Within PBEsol+DMFT, monoclinic TaV3B4 (space group Cm) (Imm2 site ordering) is found to have a largest screened d-shell local moment in the paramagnetic phase of 0.074 μ_B, a largest instantaneous d-electron local moment of 1.775 μ_B and a QP mass enhancement of 1.160.
monoclinic Sn2MnSe3S3 (space group Cm) (+1.5% biaxial strain parallel to (001)) was studied in PBEsol+DMFT, where its largest screened d-shell local moment in the paramagnetic phase equals 3.441 μ_B and its largest instantaneous d-electron local moment equals 3.644 μ_B.
Within PBEsol+DMFT, tetragonal Ag2Cu2O3 (space group I41/amd) (at p = 3 GPa) is found to have a largest screened d-shell local moment in the paramagnetic phase of 0.821 μ_B and a largest instantaneous d-electron local moment of 0.936 μ_B.
tetragonal HfMnRhFe (space group P4/nmm) was studied in PBEsol+DMFT, where its largest screened d-shell local moment in the paramagnetic phase equals 3.614 μ_B and its largest instantaneous d-electron local moment equals 3.768 μ_B.
Ta5Ti3 (space group Im-3m) was studied in PBEsol+DMFT, where its largest screened d-shell local moment in the paramagnetic phase equals 0.275 μ_B, its largest instantaneous d-electron local moment equals 1.634 μ_B and its QP mass enhancement equals 1.117.
tetragonal LaCoSn6 (space group P4/mmm) was studied in PBEsol+DMFT, where its largest screened d-shell local moment in the paramagnetic phase equals 0.299 μ_B, its largest instantaneous d-electron local moment equals 1.371 μ_B and its QP mass enhancement equals 1.163.
Within PBEsol+DMFT, CuMn2InTe4 (space group I-42m) is found to have a largest screened d-shell local moment in the paramagnetic phase of 4.811 μ_B and a largest instantaneous d-electron local moment of 4.832 μ_B.
Within PBEsol+DMFT, orthorhombic ordered TiCl1.5Br1.5 (space group Amm2) (+1.5% biaxial strain parallel to (010)) is found to have a largest screened d-shell local moment in the paramagnetic phase of 0.566 μ_B, a largest instantaneous d-electron local moment of 1.436 μ_B and a QP mass enhancement of 1.679.
Within PBEsol+DMFT, Ta2Co (space group I4/mcm) is found to have a largest screened d-shell local moment in the paramagnetic phase of 0.077 μ_B, a largest instantaneous d-electron local moment of 1.435 μ_B and a QP mass enhancement of 1.075.
Within PBEsol+DMFT, cubic LiTiRhGe (space group F-43m) is found to have a largest screened d-shell local moment in the paramagnetic phase of 0.018 μ_B and a largest instantaneous d-electron local moment of 1.608 μ_B.
monoclinic Zr2Ti2C3 (space group C2/m) was studied in PBEsol+DMFT, where its largest screened d-shell local moment in the paramagnetic phase equals 0.063 μ_B, its largest instantaneous d-electron local moment equals 1.515 μ_B and its QP mass enhancement equals 1.070.
Within PBEsol+DMFT, FePt3 (space group I4/mmm) (+1.5% biaxial strain in the (001) plane) is found to have a largest screened d-shell local moment in the paramagnetic phase of 2.770 μ_B and a largest instantaneous d-electron local moment of 2.943 μ_B.
trigonal Ni2CoCuIn2 (space group P3m1) (-3% biaxial strain parallel to (0001)) was studied in PBEsol+DMFT, where its largest screened d-shell local moment in the paramagnetic phase equals 0.472 μ_B, its largest instantaneous d-electron local moment equals 1.431 μ_B and its QP mass enhancement equals 1.601.
rhombohedral NaCrTe2 (space group R-3m) was studied in PBEsol+DMFT, where its largest screened d-shell local moment in the paramagnetic phase equals 3.433 μ_B and its largest instantaneous d-electron local moment equals 3.625 μ_B.
tetragonal V7Ni (space group I4/mmm) was studied in PBEsol+DMFT, where its largest screened d-shell local moment in the paramagnetic phase equals 0.260 μ_B, its largest instantaneous d-electron local moment equals 1.918 μ_B and its QP mass enhancement equals 1.305.
Within PBEsol+DMFT, tetragonal Co2PtCu (space group P4mm) is found to have a largest screened d-shell local moment in the paramagnetic phase of 1.206 μ_B, a largest instantaneous d-electron local moment of 1.738 μ_B and a QP mass enhancement of 2.855.